formula & symmetry & theory & minimum optical phonon frequency ω_min at the Γ point (imaginary modes negative) [cm⁻¹] \\
\hline
rhombohedral Hf₃S₅Se & R3, No. 146 & PBE+D3(BJ) & 55.97 \\